According to r2SCAN, the (101) surface of Ca2MgCu4 [I4/mcm] (12.0 Å film) has a work function of 3.36 eV.
At the LDA level, neutral interstitial O in cubic copper bismuth oxide Cu6BiO8 [Fm-3m] (30-atom cell) shows a D(E) averaged from about 0.4 eV below to about 0.4 eV above E_F of 0.606 states/eV per atom.
According to HSEsol, monoclinic Co-Pt-Ni compound Co2PtNi2 [C2/m] has a D(E) averaged from about 0.2 eV below to about 0.2 eV above E_F of 0.372 states/eV per atom, a spin polarisation in the vicinity of the Fermi level of -45.75 % and a largest local spin magnetic moment μ_spin of 2.223 μB.
According to HSE06, tetragonal Ba-Rh-Ir-Sn compound BaRhIrSn2 [P4/nmm] has a D(E) averaged from about 0.2 eV below to about 0.2 eV above E_F of 0.542 states/eV per atom.